{"formula": "decomposition of adsorbed Ru(cyclo[CCHCHCHCHCH]) to an adsorbed ruthenium atom and adsorbed cyclo[CCHCHCHCHCH] on the RuAl(110) surface terminated by both aluminum and ruthenium", "xc": "harmonic transition-state theory on rev-vdW-DF2", "remark": "this method missed its lab check on barriers; an adsorbate's ring lies on the surface, and has nearly left its metal; the saddle has no imaginary mode on a rigid slab", "log10(k_f/s⁻¹) at 200 °C": -1.3, "log10(k_f/s⁻¹) at 300 °C": 1.1, "log10(k_f/s⁻¹) at 400 °C": 2.9}
{"formula": "cyclo[CH(CH3)CH2CH2CH2CH2]* → cyclo[C(CH3)CH2CH2CH2CH2]* + H* on the Al-terminated D0_23-ZrAl3(110) surface", "xc": "harmonic transition-state theory on optB88-vdW//rev-vdW-DF2", "remark": "the same calculation in rev-vdW-DF2 missed its lab check on barriers", "log10(k_f/s⁻¹) at 200 °C": -2.0, "log10(k_f/s⁻¹) at 300 °C": 0.5, "log10(k_f/s⁻¹) at 400 °C": 2.2, "log10 of the reverse rate constant in s⁻¹ at 300 °C, per site at unit coverages": 2.5, "log10 γ at 300 °C, γ = reaction probability per gas-surface collision": -10.7}